crystal	symmetry	system	theory	remark	calculated band gap Eg [eV]	lab value
Ge3Si11	No. 44	-	WC	-	0.36	-
hexagonal HgO	-	-0.75% uniaxial strain along [1-100]	PBE+D3(BJ)	doubtful	1.17	unstrained HgO (montroydite, Pnma): band gap 1.9 eV